Al diffusion along the Σ3 (112)[1-10] symmetric tilt grain boundary in fcc Cu by r²SCAN (remark: this method missed its lab check) => energy of the segregated solute minus that at its most stable site in bulk Cu -0.09 eV
Mg diffusion along the coincidence interface of Cu(111) with N-terminated wurtzite AlN(000-1), matched at 13:9 surface cells, rotated by 13.9°, AlN strained by -2.2% and -2.2% by GGA-PBEsol (remark: the same calculation in r2SCAN missed its lab check; an idealized interface; the cell's two interfaces act on each other across the thin layer) => energy of the segregated solute minus that at its most stable site in bulk Cu -2.01 eV
Sn diffusion along the coincidence interface of Cu(111) with C-terminated 3C-SiC(-1-1-1), 13:9 lattice match, 13.9° rotation, strains of -1.4% and -1.4% in SiC by r²SCAN (remark: this method missed its lab check; an idealized interface) => energy of the segregated solute minus that at its most stable site in bulk Cu -0.30 eV
Mn diffusion along the coincidence interface of Cu(001) with TiN(001), matched at 13:9 surface cells, rotated by 33.7°, TiN strained by 1.5% and 1.5% by RPBE (remark: the same calculation in r2SCAN missed its lab check; an idealized interface) => energy of the segregated solute minus that at its most stable site in bulk Cu -0.47 eV
Ti diffusion along the coincidence interface of Cu(111) with Ru(0001), matched at 13:12 surface cells, rotated by 16.1°, Ru strained by -2.7% and -2.7% by GGA-PBEsol (remark: the same calculation in r2SCAN missed its lab check; an idealized interface) => energy of the segregated solute minus that at its most stable site in bulk Cu -0.90 eV
S diffusion along the coincidence interface of Cu(111) with two sheets of 2H-MoS2, 19:12 lattice match, 6.6° rotation, strains of -0.2% and -0.2% in MoS2 by r2SCAN+rVV10 (remark: the same calculation in r2SCAN missed its lab check; an idealized interface) => energy of the segregated solute minus that at its most stable site in bulk Cu -1.02 eV
Ru diffusion along the coincidence interface of Cu(111) with bcc Ta(110), surface cell ratio 14:10, misorientation 10.2°, Ta strain ε1 = 3.1%, ε2 = -2.7% by RPBE (remark: the same calculation in r2SCAN missed its lab check; an idealized interface; may depend on the cell's width) => energy of the segregated solute minus that at its most stable site in bulk Cu -1.15 eV